We ran rev-vdW-DF2 on Rh(cyclo-CCHCHCHCH)(CH2CHCHCH2) adsorbed on the Rh(111) surface and found that its shortest Rh_ads–Rh_surf distance is 2.48 Å, its smallest bond length between C of the adsorbate and Rh of the surface is 2.12 Å, its largest Rh-C bond length inside the adsorbate is 2.14 Å and its d_max(C-C) within the adsorbate is 1.49 Å.